HSE12 gives C substituting for N in Mn3SnN (space group Pm-3m) (1 in 7) a net spin moment of the cell of 70.91 μB and a largest spin moment on one atom of 3.201 μB. DFT-PBEsol gives BaPtIn2 (space group No. 11) a density of states within about 0.4 eV of the Fermi level of 0.459 states/eV per atom.